First-principles data

compound; symmetry; method; result
ordered Hf₀.₂₅Zr₀.₇₅N; R3̄m; r2SCAN meta-GGA; "average Bader charge of Hf 2.11 e; average Bader charge of Zr 1.95 e; average Bader charge of N -1.99 e"
ZrRh₄Zn₂Ge; P4/mmm; r2SCAN meta-GGA; "average Bader charge of Zr 1.73 e; average Bader charge of Rh -0.71 e; average Bader charge of Zn 0.36 e; average Bader charge of Ge 0.39 e"
Ba₃Pt₃Ga; C2/m; r2SCAN meta-GGA; "average Bader charge of Ba 1.23 e; average Bader charge of Pt -1.33 e; average Bader charge of Ga 0.31 e"
KErSnI₆; P312; r2SCAN+rVV10; "average Bader charge of K 0.84 e; average Bader charge of Er 1.91 e; average Bader charge of Sn 1.01 e; average Bader charge of I -0.63 e"
Sc₂MgZn₂; P4/mbm; r2SCAN meta-GGA; "average Bader charge of Sc 1.43 e; average Bader charge of Mg 1.18 e; average Bader charge of Zn -2.02 e"
Ta2NbW5; I4/mmm; r2SCAN meta-GGA; "average Bader charge of Ta 0.71 e; average Bader charge of Nb 0.78 e; average Bader charge of W -0.44 e"
C₁₃H₁₁N; Pc; r2SCAN+rVV10; "average Bader charge of C 0.05 e; average Bader charge of H 0.06 e; average Bader charge of N -1.29 e"
Cs₃AuHCl; P2₁/m; r2SCAN+rVV10; "average Bader charge of Cs 0.80 e; average Bader charge of Au -0.79 e; average Bader charge of H -0.75 e; average Bader charge of Cl -0.85 e"
CaIn₈Bi₆; R3̄; r2SCAN+rVV10; "average Bader charge of Ca 1.40 e; average Bader charge of In 0.26 e; average Bader charge of Bi -0.58 e"
C3H7O5P; P21/c; r2SCAN+rVV10; "average Bader charge of C 0.31 e; average Bader charge of H 0.34 e; average Bader charge of P 3.66 e; average Bader charge of O -1.39 e"
Y₂PtCu; P2₁/m; r2SCAN meta-GGA; "average Bader charge of Y 1.64 e; average Bader charge of Pt -2.17 e; average Bader charge of Cu -1.11 e"
Ca₁₁GaSb₉; Iba2; r2SCAN+rVV10; "average Bader charge of Ca 1.39 e; average Bader charge of Ga 0.07 e; average Bader charge of Sb -1.71 e"
Zr₂Fe₃Ge; P6₃/mmc; r2SCAN meta-GGA; "average Bader charge of Zr 1.34 e; average Bader charge of Fe -0.54 e; average Bader charge of Ge -1.07 e"
Y₅Au₂Sn; I4/mcm; r2SCAN meta-GGA; "average Bader charge of Y 1.47 e; average Bader charge of Au -2.33 e; average Bader charge of Sn -2.43 e"
Ba2CaCl6; Immm; r2SCAN+rVV10; "average Bader charge of Ba 1.62 e; average Bader charge of Ca 1.66 e; average Bader charge of Cl -0.82 e"
Ca₂RhPuO₆; P2₁/c; r2SCAN+U; "average Bader charge of Ca 1.60 e; average Bader charge of Rh 1.43 e; average Bader charge of Pu 2.48 e; average Bader charge of O -1.18 e"
C₂H₁₀AlN; P2₁/c; r2SCAN+rVV10; "average Bader charge of N -1.28 e; average Bader charge of H -0.16 e; average Bader charge of Al 2.35 e; average Bader charge of C 0.29 e"
Rb4Ba2SnSb4; Cc; r2SCAN+rVV10; "average Bader charge of Rb 0.71 e; average Bader charge of Ba 1.30 e; average Bader charge of Sn 0.23 e; average Bader charge of Sb -1.42 e"
Cu2InBS4; I-4; r2SCAN meta-GGA; "average Bader charge of Cu 0.52 e; average Bader charge of In 1.32 e; average Bader charge of B 1.58 e; average Bader charge of S -0.99 e"
CaIr₂Si₂; P4/nmm; r2SCAN meta-GGA; "average Bader charge of Ca 1.43 e; average Bader charge of Ir -1.88 e; average Bader charge of Si 1.16 e"
C10H12La2O16; P21/c; r2SCAN+rVV10; "average Bader charge of La 2.34 e; average Bader charge of H 0.27 e; average Bader charge of C 1.23 e; average Bader charge of O -1.27 e"
IrGa₂; Cmcm; r2SCAN meta-GGA; "average Bader charge of Ir -1.20 e; average Bader charge of Ga 0.60 e"
LaNi₂Al₅; Immm; r2SCAN meta-GGA; "average Bader charge of La 1.44 e; average Bader charge of Ni -3.60 e; average Bader charge of Al 1.15 e"
CsAg₂Br₂F; P2₁/m; r2SCAN+rVV10; "average Bader charge of Cs 0.83 e; average Bader charge of Ag 0.57 e; average Bader charge of Br -0.60 e; average Bader charge of F -0.78 e"
La₂Pd₃Ga₄Al; P4̄m2; r2SCAN meta-GGA; "average Bader charge of La 1.58 e; average Bader charge of Pd -1.06 e; average Bader charge of Ga -0.25 e; average Bader charge of Al 1.04 e"
Ni₅Te₂O₁₂; C2; r2SCAN+U; "average Bader charge of Ni 1.39 e; average Bader charge of Te 3.36 e; average Bader charge of O -1.14 e"
double perovskite BaYMn₂O₆; C2/m; r2SCAN+U; "average Bader charge of Ba 1.56 e; average Bader charge of Y 2.27 e; average Bader charge of Mn 1.89 e; average Bader charge of O -1.27 e"
Zr₂Ni₄GaSb; P3̄m1; r2SCAN meta-GGA; "average Bader charge of Zr 1.65 e; average Bader charge of Ni -0.74 e; average Bader charge of Ga 0.00 e; average Bader charge of Sb -0.31 e"
K₂FeC₄O₄; Fddd; r2SCAN meta-GGA; "average Bader charge of K 0.88 e; average Bader charge of Fe 0.65 e; average Bader charge of C 0.69 e; average Bader charge of O -1.30 e"
TaRhPd; I4mm; r2SCAN meta-GGA; "average Bader charge of Ta 1.54 e; average Bader charge of Rh -0.82 e; average Bader charge of Pd -0.72 e"
ordered Hf₀.₅Zr₄.₅Sn; P4/mmm; r2SCAN meta-GGA; "average Bader charge of Hf -0.25 e; average Bader charge of Zr 0.40 e; average Bader charge of Sn -1.68 e"
CuMnFeS₄; P4₁22; r2SCAN meta-GGA; "average Bader charge of Cu 0.63 e; average Bader charge of Mn 1.34 e; average Bader charge of Fe 1.30 e; average Bader charge of S -0.82 e"